Calculations on an O atom (bonded to 2 In and 2 Zn; 2.91 Å from the defect) at an O vacancy (charge 0; the missing O was bonded to 2 In and 2 Zn; nearest metals Zn at 1.7 Å, In at 1.8 Å, In at 2.1 Å, Zn at 2.3 Å and Zn at 3.0 Å) in amorphous InZnO_x (In/Zn = 1/1) with DFT-r2SCAN (remark: not checked against measurements; a learned potential made the glass; with the core hole its sign may differ) yield an initial-state O 1s core-level binding energy shift relative to the O average in the defect-free film of -0.26 eV and an initial-state O 1s core-level binding energy shift relative to the same atom in the defect-free structure of 0.03 eV. Calculations on PH3 on fluorinated r-GeO2(110) with terminal and bridging F densities of 5.6 and 5.6 nm⁻² (associative (non-dissociative) adsorption at 0.93 nm⁻²) with r2SCAN+rVV10 yield a surface distortion energy of 0.01 eV, a distortion energy of the adsorbate, E_dist,ads of 0.01 eV, an interaction energy between the distorted adsorbate and distorted surface of -0.27 eV, a nonlocal dispersion contribution to the adsorption energy of -0.13 eV, a change in zero-point energy upon adsorption of 0.03 eV and a harmonic wavenumber of the highest-frequency adsorbate mode of 2435 cm-1. Calculations on a surface Pd atom (bonded to 9 Pd, and to C and Mo of the adsorbate; 0.1 Å above the adsorbate-free surface's top heavy atom) beside intact adsorbed Mo(CO)6 on adsorbate-free Pd (111) facet (surface coverage 0.95 nm⁻²) with r2SCAN on r2SCAN+rVV10 geometries (remark: at best metastable, as a reacted form is lower) yield a ground-state QTAIM charge of Pd of -0.01 e and a Bader charge on Pd in the core-hole state, including the charge of the hole of 0.18 e. Calculations on the reaction Hf(CH3O)(MeCp)* → Hf(CH3O)* + (MeCp)* on Hf/N-terminated HfN(100) with RPBE//rev-vdW-DF2 (remark: this method puts whole depositions too far uphill) yield a ΔE_r (each adsorbed species calculated separately) of 1.62 eV.